Computed values

DFT (r2SCAN) run on Zn2Ca3 (No. 136) finished: dNN(Zn–Zn) = 2.74 Å, shortest Ca–Zn bond length = 3.13 Å
hybrid DFT (HSE06) run on ErAgW2O8 (C2/m) (remark: 4f levels left out) finished: calculated smallest direct gap = 4.52 eV, calculated band-gap energy (incl. SOC) = 4.38 eV, calculated lowest direct bandgap including spin-orbit interaction = 4.40 eV